r²SCAN molecular dynamics gives a primary N recoil in BN (space group F-43m) (4-fold coordinated by B, 184 atoms in the cell, 0 K, knock-on direction ≈3° from [-1-1-1] and 3° from an outward bond vector, B atom 1.6 Å ahead and 0.1 Å off that line) a farthest excursion of the struck atom (after a recoil of 88.7 eV) of 1.09 Å, a farthest excursion of the struck atom (after a recoil of 97.2 eV) of 1.14 Å and a farthest excursion of the struck atom (after a recoil of 106 eV) of 1.33 Å.
r²SCAN molecular dynamics predicts that a primary F recoil in AlF3 (α-AlF3 lattice, atom bound to 2 Al, 176-atom simulation cell, 0 K, knock-on along [-0.58 -0.37 0.94 1], 82° from the nearest bond direction, trajectory line passing 0.9 Å from the F atom 2.8 Å in front) has a farthest excursion of the struck atom (after a recoil of 11.9 eV) of 1.98 Å, a farthest excursion of the struck atom (after a recoil of 14.3 eV) of 2.33 Å, a farthest excursion of the struck atom (after a recoil of 17.2 eV) of 2.72 Å, a farthest excursion of the struck atom (after a recoil of 18.8 eV) of 3.12 Å and a farthest excursion of the struck atom (after a recoil of 20.6 eV) of 3.67 Å.
r²SCAN molecular dynamics predicts that a primary O recoil in InGaZnO4 (layered, Ga/Zn-ordered structure, axes b < a < c, bonded to 1 Ga and 3 In, 182-atom cell at 0 K, kicked along [-1 0.76 0.51], 20° from pointing at a bonded neighbour, on a line that passes 0.8 Å from the In atom 2.1 Å ahead) has a farthest excursion of the struck atom (after a recoil of 11.9 eV) of 0.99 Å, a farthest excursion of the struck atom (after a recoil of 17.2 eV) of 2.00 Å, a farthest excursion of the struck atom (after a recoil of 20.6 eV) of 2.64 Å, a farthest excursion of the struck atom (after a recoil of 24.8 eV) of 3.49 Å and a farthest excursion of the struck atom (after a recoil of 27.1 eV) of 3.65 Å.
r²SCAN molecular dynamics gives a primary Hf recoil in HfO2 (monoclinic baddeleyite, a < b < c, β = 99°, bonded to 7 O, 192-atom supercell at 0 K, recoil about 3° off a bond axis, pointing towards that neighbour, 3° from pointing at a bonded neighbour, 112° from the c axis, impact parameter 0.2 Å to the O atom 2.0 Å ahead) a farthest excursion of the struck atom (after a recoil of 42.8 eV) of 2.77 Å, a farthest excursion of the struck atom (after a recoil of 46.9 eV) of 2.99 Å and a farthest excursion of the struck atom (after a recoil of 51.4 eV) of 3.32 Å.
r²SCAN molecular dynamics predicts that a primary S recoil in WS2 (2H polytype, bonded to 3 W, 150-atom supercell at 0 K, r2SCAN+rVV10 lattice, recoil along [0.8 -1 0.2 -0.14], 60° off a bond direction, passing 1.4 Å from the S atom 2.8 Å ahead) has a farthest excursion of the struck atom (after a recoil of 6.91 eV) of 1.48 Å, a farthest excursion of the struck atom (after a recoil of 9.95 eV) of 3.19 Å, a farthest excursion of the struck atom (after a recoil of 11.9 eV) of 3.58 Å, a farthest excursion of the struck atom (after a recoil of 13.1 eV) of 3.82 Å and a farthest excursion of the struck atom (after a recoil of 14.3 eV) of 5.89 Å.
r²SCAN molecular dynamics predicts that a recoiling S atom in MoS2 (2H polytype, bonded to 3 Mo, 150-atom cell at 0 K, at r2SCAN+rVV10's lattice, kicked along [-0.18 -0.82 1 0.12], 50° from pointing at a bonded neighbour, on a line that passes 0.8 Å from the Mo atom 3.9 Å ahead) has a farthest excursion of the struck atom (after a recoil of 22.6 eV) of 4.34 Å and a farthest excursion of the struck atom (after a recoil of 24.8 eV) of 5.26 Å.
r²SCAN molecular dynamics gives a primary As recoil in InGaAs2 (CuAu-ordered ZB, first shell 2 Ga and 2 In, 144 atoms per supercell, 0 K, recoil direction roughly 3° from [-1-1-1], 2° off the closest bond, b = 0.1 Å from the In atom 2.6 Å downstream) a farthest excursion of the struck atom (after a recoil of 6.91 eV) of 0.90 Å, a farthest excursion of the struck atom (after a recoil of 8.29 eV) of 0.97 Å, a farthest excursion of the struck atom (after a recoil of 9.95 eV) of 1.01 Å, a farthest excursion of the struck atom (after a recoil of 10.9 eV) of 1.11 Å and a farthest excursion of the struck atom (after a recoil of 11.9 eV) of 1.22 Å.
r²SCAN molecular dynamics predicts that a primary N recoil in Si3N4 (β-Si3N4 lattice, threefold-axis site, 3 Si nearest neighbours, 182-atom supercell, 0 K, recoil roughly along a bond, 3° off it, toward that neighbour, 3° from the closest bond direction, 87° from the c axis, line passing 0.1 Å from the Si atom 1.7 Å ahead) has a farthest excursion of the struck atom (after a recoil of 35.7 eV) of 2.09 Å, a farthest excursion of the struck atom (after a recoil of 42.8 eV) of 2.38 Å, a farthest excursion of the struck atom (after a recoil of 46.9 eV) of 2.52 Å, a farthest excursion of the struck atom (after a recoil of 51.4 eV) of 2.95 Å, a farthest excursion of the struck atom (after a recoil of 56.3 eV) of 3.56 Å and a farthest excursion of the struck atom (after a recoil of 61.6 eV) of 3.33 Å.